First-principles data

1. ZrPt5As (P4/mmm): DFT-PBEsol (remark: without LO-TO splitting) ω_max(Γ) 238 cm-1
2. Ag₂AuZn (I4/mmm): DFT-HSE06 DOS within ~0.2 eV of EF 0.235 states/eV per atom, ⟨vF⟩ 14.86 10⁵ m/s
3. Cl₂Fe₂OS₂Sr₂ (I4/mmm), [001] axis strained uniaxially by +1%: r2SCAN+SOC magnetic moment per atom 0.89 Bohr magnetons per atom
4. Ca2CN2BrI (Cm): DFT-PBEsol formation energy -1.39 eV/atom
5. KO₂Y (P6₃/mmc): DFT (LDA) formation energy -3.09 eV/atom
6. Ga₂MgTi (P4/mmm): DFT-PBEsol elastic Debye temperature θD 453.4 K
7. Cd₄MgTe₅ (I4̄m2): optB88-vdW (remark: doubtful: it includes the strain energy of another functional's geometry) formation energy -0.51 eV/atom
8. Li₃PSe₃Te (Cm): DFT-HSE06 theoretical minimum direct energy gap 2.599 eV
9. CsCuO₂ (Cmcm): DFT-HSE06 theoretical energy gap 2.99 eV
10. O₄SiSn (I4̄), under 7.5 GPa pressure: DFT-PBEsol frequency of the lowest Γ-point optical mode (negative values denote imaginary frequencies) 115.1 cm-1
11. AsSiTe₂Zr₂ (P4̄m2): r2SCAN+D3(BJ) atomic volume 23.0 Å3/atom
12. Cd₂GeN₄Si (I4̄): DFT-PBEsol average electronic part of the relative permittivity 6.255, directionally averaged long-wavelength refractive index 2.501